First-principles data

Task: estimate the HSE06 result for a vacant Zn site (Va_Zn) in tetragonal ordered Mg0.5Zn0.5SnAs2 [I-4].
Answer: transition level above valence band (0/-2) 0.39 eV and transition level below conduction band (0/-2) 0.59 eV

Q: What does r²SCAN with HSE06 band edges give for O on F's site in Li2HfF6 [P-31m]?
A: The transition level above valence band (+2/+1) is 1.23 eV.

Q: What does r²SCAN with HSE06 band edges give for a vacant Sn site (Va_Sn) in triclinic In4Sn3O12 [P1] (at (0.26, 0.08, 0.54), Wyckoff 1a)?
A: The transition level above valence band (-3/-4) is 2.17 eV and the transition level below conduction band (-3/-4) is 0.57 eV.

Task: estimate the HSE06 result for Ge-site Pt (Pt_Ge) in zincblende Ge0.5Si0.5 [F-43m].
Answer: transition level above valence band (+1/0) 0.25 eV, transition level below conduction band (+1/0) 0.85 eV, transition level above valence band (0/-1) 0.75 eV and transition level below conduction band (0/-1) 0.35 eV

Q: What does r²SCAN with HSE06 band edges give for a vacant O site (Va_O) in α-BaSn(PO4)2 (Wyckoff position 4i (0.31, 0, 0.88)) (remark: further charges may be stable)?
A: The transition level above valence band (+2/0) is 2.63 eV and the transition level below conduction band (+2/0) is 3.32 eV.

Q: What does HSE06 give for Al-site Se (Se_Al) in amorphous LaAlO3 (mean across sites) (remark: this method failed its lab check; a learned potential made the glass; the carrier often lies away from the defect)?
A: The transition level above valence band (+3/+2) is 1.56 eV, the transition level below conduction band (+3/+2) is 3.71 eV, the transition level above valence band (+2/+1) is 0.73 eV, the transition level below conduction band (+2/+1) is 4.54 eV, the transition level above valence band (+3/+1) is 1.14 eV and the transition level below conduction band (+3/+1) is 4.13 eV.

Q: What does HSE06 give for Al vacancy in chalcopyrite AgAlS2 [I-42d]?
A: The transition level above valence band (+1/-1) is 1.08 eV, the transition level below conduction band (+1/-1) is 2.07 eV, the transition level above valence band (-1/-3) is 1.91 eV and the transition level below conduction band (-1/-3) is 1.24 eV.

Task: estimate the DD-RSH-CAM result for V on Si's site in Si2ON2 [Cmc21] (remark: this method failed its lab check on such levels).
Answer: transition level above valence band (+1/0) 1.86 eV and transition level below conduction band (-1/-2) 0.86 eV

Q: What does HSE06 give for a vacant Ti site (Va_Ti) in orthorhombic Pb3ZrTi2O9 [Pmm2]?
A: The transition level above valence band (0/-4) is 0.70 eV and the transition level below conduction band (0/-4) is 2.69 eV.

Task: estimate the DD-RSH-CAM result for a vacant P site (Va_P) in skutterudite IrP3.
Answer: transition level above valence band (0/-1) 0.00 eV, transition level below conduction band (0/-1) 0.51 eV, transition level above valence band (-1/-2) 0.18 eV and transition level below conduction band (-1/-2) 0.33 eV

Q: What does r2SCAN give for a pair made of substitutional P and substitutional As (P_C–As_C) in cubic C [Fd-3m] (remark: As_C–P_C(-1) is lower with its parts further apart; As_C–P_C(-2) is lower with its parts further apart; at or just beyond a band edge in HSE06)?
A: The transition level above valence band (-1/-2) is 4.79 eV.

Task: estimate the HSE06 result for the H interstitial (H_i) in wurtzite-stannite Cu2HgSiSe4.
Answer: transition level above valence band (+1/-1) 0.80 eV and transition level below conduction band (+1/-1) 0.25 eV

Q: What does r²SCAN with HSE06 band edges give for Li on Nb's site in Li3NbO4 [P2/c]?
A: The transition level above valence band (+3/+2) is 0.33 eV.

Task: estimate the HSE06 result for Co on As's site in Cu6Hg3As4S12 [R3] (site 9b at 0.17 0.12 0.99).
Answer: transition level above valence band (0/-1) 0.02 eV and transition level below conduction band (0/-1) 1.23 eV

Q: What does HSE06 give for a Bi self-interstitial (Bi_i) in monoclinic Ca2BiF [P2_1/c] (remark: further charges may be stable)?
A: The transition level above valence band (+1/-1) is 0.62 eV and the transition level below conduction band (+1/-1) is 0.94 eV.

Task: estimate the r²SCAN with HSE06 band edges result for C on As's site in Ba3(BO3)As [P63/mmc].
Answer: transition level above valence band (+2/+1) 0.16 eV

Task: estimate the DD-RSH-CAM result for O-site Cl (Cl_O) in orthorhombic Ba3Sb2O [Pbam] (remark: further charges may be stable).
Answer: transition level above valence band (+1/0) 0.94 eV and transition level below conduction band (+1/0) 0.18 eV

Task: estimate the r²SCAN with HSE06 band edges result for Ca-site La (La_Ca) in monoclinic CaV2O6 [C2/m] (remark: further charges may be stable).
Answer: transition level above valence band (+1/0) 3.54 eV and transition level below conduction band (+1/0) 0.97 eV

Q: What does r²SCAN with HSE06 band edges give for La-site W (W_La) in A-La2O3 (remark: further charges may be stable)?
A: The transition level above valence band (-1/-2) is 4.42 eV, the transition level below conduction band (-1/-2) is 0.87 eV, the transition level above valence band (-2/-3) is 4.52 eV and the transition level below conduction band (-2/-3) is 0.77 eV.

Q: What does HSE06 give for the H interstitial (H_i) in orthorhombic ordered Ba1.5Ca0.5Si [Ibam]?
A: The transition level above valence band (+1/-1) is 0.21 eV and the transition level below conduction band (+1/-1) is 0.13 eV.

Task: estimate the HSE06 result for Sb-site O (O_Sb) in hexagonal SrCuSb [P6_3/mmc].
Answer: transition level above valence band (0/-1) 0.08 eV and transition level below conduction band (0/-1) 0.32 eV

Task: estimate the DD-RSH-CAM result for a vacant Se site (Va_Se) in cubic ZnRh2Se4 [Fd-3m].
Answer: transition level above valence band (+2/+1) 0.14 eV, transition level below conduction band (+2/+1) 1.22 eV, transition level above valence band (-1/-2) 1.31 eV and transition level below conduction band (-1/-2) 0.04 eV

Task: estimate the HSE06 result for Se-site F (F_Se) in 3R-MoSeS [R3m].
Answer: transition level above valence band (+1/0) 0.56 eV, transition level below conduction band (+1/0) 0.81 eV, transition level above valence band (0/-1) 1.24 eV and transition level below conduction band (0/-1) 0.13 eV

Q: What does r²SCAN with HSE06 band edges give for Ti-site Al (Al_Ti) in anatase TiO2?
A: The transition level above valence band (+3/+2) is 0.28 eV.